Calculations on an O atom (neighbours Ga at 1.92 Å (which has 3 O), Zn at 2.09 Å (4 O), In at 2.22 Å (4 O), In at 2.25 Å (5 O); 2.49 Å from the defect) at an O vacancy holding one H (charge +1; as H on metal; the missing O was bonded to 2 In and 1 Ga; nearest metals Ga at 1.7 Å, In at 2.0 Å, In at 2.4 Å, Ga at 3.3 Å and Zn at 3.8 Å) in InGaZnO4 (amorphous, low density, 4.75 g/cm³) with HSE06 ΔSCF on r2SCAN geometries (remark: not checked against measurements; a learned potential made the glass; without the cell's charged background, about 0.2 eV higher per unit of positive charge) yield an O 1s core-level binding energy shift relative to the O average in the defect-free film of 0.61 eV.